Computed values

With DFT (r2SCAN), we obtain for an In atom (bonded to 5 O; 3.79 Å from the defect) at interstitial H (charge +1; as a hydroxyl; nearest metals Ga at 2.4 Å, In at 2.5 Å, Ga at 2.6 Å, In at 2.7 Å and Ga at 2.8 Å) in a-In-Ga-O (cation ratio In:Ga = 1:2) (remark: not checked against measurements; a learned potential made the glass; without the cell's charged background, about 0.2 eV higher per unit of positive charge; with the core hole its sign may differ) an initial-state contribution to the In 1s binding energy shift from the average over In atoms in the defect-free film of 0.54 eV and a defect-induced initial-state shift in the In 1s binding energy of the same atom of 0.10 eV.
With r2SCAN+rVV10, we obtain for the reaction SiMe2(NMe2)2 → SiMe2(NMe2)* + NMe2* (SiMe2(NMe2)2 = bis(dimethylamino)dimethylsilane) on clean Cu(111) (A = 0.88 nm² per cell) (remark: this method missed its lab check on barriers; a lower path may exist; crowded by its periodic images) a ΔE‡ (from the adsorbed state) of 1.39 eV and a transition-state level, with the zero of energy at the separated reactants of 0.23 eV.